First-principles data

Crystal, Symmetry, experiment, Functional, Remark, Formation enthalpy [eV per atom]
Cs2Rb2Au2HCl, P2/m, -, PET-OMat-S (machine-learned potential), -, -0.70
Hg₄SSeTe₂, "Amm2, orthorhombic", -, HSE06, -, -0.24
Rb₂KAlF₆, "P3̄m1, trigonal", -, HSE06, -, -3.24
Al₄NPSbAs, "I4̄, tetragonal", -, PBEsol, -, -0.51
Ca₄AsS₂Cl, "I4/mmm, tetragonal", -, r2SCAN, -, -2.18
TaNiCo2Cu2, Imm2, -, r2SCAN, -, 0.06
InAsS3, Cmc21, -, optB88-vdW, -, -0.47
ScNbSe4, P2/c, -, AM05, doubtful: it includes the strain energy of another functional's geometry, -0.94
Si5C, P3m1, -, PBEsol, -, 0.27
beta-diniobium carbide, -, "Nb2C (phase not stated): formation enthalpy -194.97 kJ/mol, or -0.67359 eV/atom (298 K)", r2SCAN, -, -0.61
BaBi2Te4, R-3m, -, optB86b-vdW, -, -0.64
Ag3Cu, I4/mmm, -, r2SCAN, -, 0.09
C₂BrNO, "P1̄, triclinic", -, rVV10, -, -0.11
Ba₄Zn₄SiGePb₂, "Imm2, orthorhombic", -, r2SCAN+rVV10, -, -0.51
InGaS₂Te, "Cc, monoclinic", -, PET-MAD-S 1.6 (machine-learned potential), -, -0.70
CdBe₃SeTe₃, "Amm2, orthorhombic", -, PBEsol+D3(BJ), -, -0.34
Cs₂RbAsF₆, "Fm3̄m, cubic", -, PET-MAD-S 1.6 (machine-learned potential), -, -2.70
W₆IrAl, "Pm3̄, cubic", -, LDA, -, -0.06
Co₁₀SiGe, "C2/m, monoclinic", -, AM05, doubtful: it includes the strain energy of another functional's geometry, -0.12
Sr₂CoAuO, "P4/mmm, tetragonal", -, LDA, -, -1.21
Mg₂NiCu₃, "R3̄m, rhombohedral", -, r2SCAN, -, -0.14
BaMgF2, R-3m, -, PET-MAD-S 1.6 (machine-learned potential), -, -2.87
Sn₃S₄Se₂, "C2/m, monoclinic", -, PET-MAD-S 1.6+D3(BJ) (machine-learned potential), -, -0.54
Ca2Sn2SbP, P4mm, -, r2SCAN, -, -0.74